Formula; Symmetry; Case; Method; Result
LiSrP; Pnma; -; PBEsol; enthalpy of formation -1.01 eV/atom
La2ScGe2; P4/mbm; Ge_i^{×}, 30-atom host supercell, chemical potentials taken from the elemental phases; PET-MAD-S 1.6 (machine-learned potential); defect formation enthalpy ΔH_f -0.67 eV
ordered Ga0.75Al0.25Se; P63mc; Va_Se^{×} (site 3 of 4), 48-atom host supercell, chemical potentials taken from the elemental phases; rVV10; defect formation enthalpy ΔH_f 2.65 eV
TaSi2C3; Cm; -; r2SCAN; "cell length a 12.03 Å; cell length b 3.177 Å; c 7.660 Å"
CoAg3Zn4 (110) surface; P4/mmm; thickness t = 6.0 Å; HSE06; net spin moment 0.20 μB/atom
Ca6ZnAl (100) surface; I4/mmm; thickness t = 10.5 Å; HSE06; density of states within about 0.2 eV of the Fermi energy 0.552 states/eV per atom
AgCuGa4; P4/mmm; -; r2SCAN; density of states within about 0.2 eV of the Fermi energy 0.274 states/eV per atom
Co6Pt2Ni; C2/m; -; r2SCAN; net spin moment 1.40 μB/atom